Calculated properties

Crystal, Case, Theory, Remark, Shortest cell edge in the pseudocubic setting [Å], Middle pseudocubic lattice parameter [Å], Longest pseudocubic lattice parameter [Å]
"ZrO2 + 6.25 at.% Gd (cation basis), orthorhombic Pbca, antipolar, with 1.56% of O sites empty to balance the dopant charge", "Zr30Gd2O63 SQS supercell, one configuration, matched to the polar phase's (001) plane at +3% biaxial strain, own lowest-energy orientation", LDA, not checked against measurements, 4.881, 5.194, 5.372
"antipolar orthorhombic (Pbca) ZrO2 with Al on 12.5% of the cation sites, Si on 6.25% of the cation sites and compensating vacancies on 3.12% of the O sites", "stress-free, one quasi-random Zr26Al4Si2O62 cell", PBEsol, not checked against measurements, 4.989, 5.040, 5.137
"tetragonal (P42/nmc) phase of ZrO2 doped with Mg on 3.12% of cation sites, with 1.56% of the O sites vacant for charge compensation", "fully relaxed, single Zr31MgO63 SQS", HSE06, not checked against measurements, 5.075, 5.075, 5.185
monoclinic P21/c ZrO2 co-doped with Y (6.25%) and Ta (6.25%) on the cation sublattice, "Zr28Y2Ta2O64 SQS supercell, one configuration, matched to the polar phase's (001) plane at -2% biaxial strain, own lowest-energy orientation", PBEsol, not checked against measurements, 4.957, 5.155, 5.379
"ZrO2 in the centrosymmetric, antipolar orthorhombic Pbca structure", "epitaxial constraint: polar phase (001), biaxial strain 0%, orientation chosen by lowest energy for this phase", r2SCAN+rVV10, not checked against measurements, 5.036, 5.061, 5.271
P42/nmc tetragonal ZrO2 containing 6.25% lutetium and 6.25% tantalum on the metal sites, "fully relaxed, single Zr28Lu2Ta2O64 SQS", HSE06, not checked against measurements, 5.080, 5.086, 5.213
antipolar Pbca Hf0.5Zr0.5O2 with a cation-site Y fraction of 6.25% and O-site vacancy fractions of 1.56% compensating plus 3.12% uncompensated, "fully relaxed, single Hf15Zr15Y2O61 SQS", PBEsol, not checked against measurements, 5.028, 5.062, 5.242
Hf0.5Zr0.5O2 with the monoclinic P21/c structure and 9.38% cationic substitution by Si, "fully relaxed, single Zr15Hf14Si3O64 SQS", PBEsol, not checked against measurements; the monoclinic phase is strongly distorted, 5.082, 5.090, 5.340